Simulation summary

Formula; Symmetry; Case; Theory; Result
MoSe2; -; sheet, -1.5% biaxial strain in its plane; DFT (PBE); work function 5.01 eV
monoclinic PNbS₄; Cm; -; PBE+D3(BJ); energy of formation -0.61 eV/atom